Computed values

Fe2 Ni1, thin film exposing the (10-10) face, approx. thickness: 10 Å, orientation: {211} (parent cubic basis)
functional: RPBE
magnetic moment: 2.04 μ_B/atom

triclinic Ge3 N16 Si9 in #1
functional: PBE
computed largest energy gap near the Fermi level: 4.137 eV
computed energy gap between occupied and unoccupied states: 4.137 eV

rhombohedral Cd1 Mg1 O6 Sn2 in #146, neutral magnesium-on-cadmium antisite, periodic cell with 40 atoms
functional: PBE
mean radial shift ⟨Δr⟩ of the defect's first neighbours (negative if inward): -0.116 Å
largest displacement magnitude among host-lattice atoms: 0.158 Å

trigonal In2 S1 Se1 in #156, nanosheet, 3L
functional: PET-MAD-S 1.6+D3(BJ) (machine-learned potential)
cleaving energy: 0.29 J/m2

SnC in P63mc, neutral Cu interstitial, 32-atom cell, C-rich
functional: r2SCAN
formation enthalpy: 3.89 eV

cubic BaCl2(111), 4.2 Å thick
functional: HSE06@PBE
computed minimum direct energy gap: 6.460 eV

CeS in Fm-3m, (110) surface, 22.1 Å film
functional: PBE
remark: doubtful
mean density of states in a window of roughly ±0.2 eV centred on EF: 2.942 states/eV per atom

γ-MoC(11-20), 8.7 Å thick
functional: PBE
mean density of states in a window of roughly ±0.2 eV centred on EF: 0.446 states/eV per atom